First-principles data

Crystal & Symmetry & System & Method & Remark & Result \\
\hline
a-Al$_{2}$O$_{3}$/a-InGaZn$_{4}$O$_{7}$ stack & - & O atom (bonded to 3 Al at 1.88 to 1.95 Å and 1 Zn at 2.22 Å; 5.1 Å from the defect's centre; 0.6 Å into the amorphous Al2O3 from the interface) at an O vacancy (charge 0; 1.0 Å into the amorphous InGaZn4O7 from the interface) in a stack & PBEsol ΔSCF on HSE06 geometries & atoms' shifts narrowly missed their lab check; one small model of the interface; includes a wider rearrangement of the stack; atoms move off their sites & core-level O 1s binding-energy shift (relative to the mean line inside the amorphous Al2O3 without the defect) 1.40 eV; initial-state part of the O 1s shift (relative to the mean line inside the amorphous Al2O3 without the defect) 1.89 eV; final-state (screening) part of the O 1s shift (relative to the mean line inside the amorphous Al2O3 without the defect) -0.49 eV \\
bixbyite In2O3 & Ia-3 & Sc on In's site, C2-symmetric In site, charge +2, no free-carrier scattering, 1e20 defects/cm³ & r2SCAN + T-matrix and Boltzmann transport & this method missed its lab check on dopants that give free carriers & lattice thermal conductivity at 300 K (with only the defect's mass change) 13.0 W/(m K) \\
N diffusion toward the bulk at the Mo/Si-terminated (110) face of MoSi$_{2}$ in its tetragonal form & - & 9.3 at./nm² of adsorbed N (5 per simulation cell), weakest-bound atom migrating from the shallower (≤ 2.15 Å) to the deeper (2.15–4.3 Å) subsurface region, most stable site in each, others as surface spectators & BEEF-vdW on rescaled rev-vdW-DF2 geometries & not checked against measurements; the layer reconstructs the surface, and other reconstructions may be lower; a whole plane shifted sideways, so it may depend on the slab's size & overall barrier (without zero-point energy) 3.59 eV \\
oxidative addition RhH(PF$_{3}$)$_{3}$(g) + H$_{2}$O(g) → RhH$_{2}$(OH)(PF$_{3}$)$_{3}$(g) & - & - & ωB97X-D3(BJ) & - & activation entropy at 298 K and 1 bar (from separated reactants, singlet path) -149.6 J/(mol K); zero-point contribution to the activation enthalpy (from separated reactants, singlet path) -0.8 kJ/mol \\
carborundum & F$\bar{4}$3m & (111) biaxial tension, equal in-plane strains, zero out-of-plane normal stress & RPBE & - & mean in-plane true stress (at 12% biaxial strain) 38.1 GPa; mean in-plane true stress (at 14% biaxial strain) 40.3 GPa; mean in-plane true stress (at 16% biaxial strain) 41.6 GPa; mean in-plane true stress (at 18% biaxial strain) 42.2 GPa; mean in-plane true stress (at 20% biaxial strain) 42.3 GPa; mean in-plane true stress (at 22% biaxial strain) 42.0 GPa \\
zinc blende AlN with Ca on 16.7% of the cation sites and Ge on 16.7% of the cation sites & - & stress-free, one quasi-random Al32Ca8Ge8N48 cell & DFT-PBEsol & not checked against measurements & lattice constant a 4.522 Å \\
zircon (ZrSiO$_{4}$) & - & O-site vacancy next to an O-site vacancy ($\mathrm{V_{O}}$–$\mathrm{V_{O}}$), charge state +1, total spin 1/2, approximate point group C2v & DFT-HSE06 & - & net spin on all the O atoms 0.27 electrons; net spin on all the Si atoms 0.37 electrons; net spin on all the Zr atoms 0.37 electrons \\
SiH$_{3}$ on I/Mo(321) at an I precoverage of 6.3 atoms/nm² & - & A = 1.11 nm² & rev-vdW-DF2 & - & shortest bond from adsorbate Si to surface Mo 2.54 Å; shortest bond from adsorbate H to surface Mo 1.83 Å; longest Si-H bond length within the adsorbate 1.68 Å \\
SiH$_{2}$I$_{2}$* → SiH$_{2}$I* + I* on the Ni-terminated (100) surface of δ-Ni$_{2}$Si (b < a < c setting) with 5.7 CO/nm² preadsorbed & - & A = 1.05 nm² & harmonic transition-state theory on optB88-vdW//rev-vdW-DF2 & the same calculation in rev-vdW-DF2 missed its lab check on clean surfaces' barriers; the layer rearranges into a higher form than its reference, and a lower one may exist & log10 of the backward rate constant in s⁻¹ (300 °C, per site at unit coverages) 2.6; log10 of the reaction probability per collision from the gas (300 °C, if the layer doesn't block it) 0.0 \\
bare (100) surface of MgO & - & ordered monolayer of the amine C8H19N (R-NH2 → RNH2*, R = octyl), 3.25 molecules per square nanometre, with 2 in the computational cell & optB88-vdW on rev-vdW-DF2 geometries & this kind of calculation missed its lab check; such changes were mostly too negative & change in work function on coating (the step in the vacuum level, with no band bending) -1.33 eV \\
H/Ge(110) at a coverage of one H on every top-layer Ge atom & - & etch step (*Ge)(*GeH)2GeBr + HF(g) → (*Ge)(*GeH)GeBrF + *GeH2 (HF breaking the Ge-Ge chain bond), in-plane cell area of 1.36 nm² & r2SCAN+rVV10 & - & change in the cell's outward dipole (at the transition state, from the surface before the step) -0.19 e Å; Hirshfeld charge of the reacting F atom (at the transition state) -0.24 e; Hirshfeld charge of the reacting H atom (at the transition state) 0.00 e; change in the cell's outward dipole (with the products adsorbed, from the surface before the step) -0.13 e Å \\
Si$_{0.5}$Ge$_{0.5}$(100) passivated with OH on the Si end and H on the Ge end of every dimer, switching sides from one dimer to the next in the row & - & surface Si atom (bonded to O, Si and Ge, and to O of the adsorbate; 1.4 Å below the adsorbate-free surface's top heavy atom) beside reacted RuO4 (split into O2Ru (on Ge and Si), O (on Si) and O (on Ge and Si)), surface concentration Γ = 0.82 nm⁻² & r2SCAN+rVV10 & one random arrangement of the alloy; other products may be lower & bond length Si-O 1.64 Å; bond length Si-Si 2.37 Å; bond length Si-Ge 2.37 Å; bond length Si-O (to the adsorbate) 1.63 Å \\
a Ga vacancy near the interface of HfO2 on GaN(0001) & - & 3.5 Å into the GaN from interface 1, the Ga face, (0001), of GaN against HfO2, at a site bonded to 4 N & DFT-HSE06 & one site in one model; this method missed its lab check & transition level above valence band of GaN (-2/-3) 2.00 eV; transition level below conduction band of GaN (-2/-3) 1.21 eV; transition level above valence band of amorphous HfO2 (-2/-3) 3.09 eV; transition level below conduction band of amorphous HfO2 (-2/-3) 2.47 eV \\
the reaction N2O* → NO* + N* on Ru(0001) precovered with 2.9 CH2CHCH2 per nm² & - & 1.02 nm² cell & optB88-vdW//rev-vdW-DF2 & the same calculation in rev-vdW-DF2 missed its lab check on clean surfaces' barriers & activation barrier from the adsorbed reactant 0.10 eV; reverse activation barrier from the separately adsorbed products 2.07 eV; energy of the transition state relative to the gas-phase reactant -1.43 eV \\
F_O defect in melt-quenched amorphous InGaZnO$_{4}$ (quench rate: 3 K/ps) & - & O site originally coordinated by Ga (1.85 Å) and three Zn (2.03, 2.07 and 2.09 Å) & HSE06 (relaxed in HSE06) & a learned potential made the glass; not checked against measurements; one site in one model & Fermi level, counted upwards from the conduction band minimum, at which the ion takes two electrons and parts into a neutral O vacancy and a distant ion (charge +1) 0.89 eV \\
cation-anion co-doped m-Hf$_{0.5}$Zr$_{0.5}$O$_{2}$ (P21/c), Y on 12.5% of cation sites, F on 6.25% of anion sites & - & cell and ions relaxed to zero stress, single Hf$_{14}$Zr$_{14}$Y$_{4}$O$_{60}$F$_{4}$ SQS cell & r2SCAN+rVV10 & - & density 7.549 g/cm³; effective polar phonon frequency 340 cm-1 \\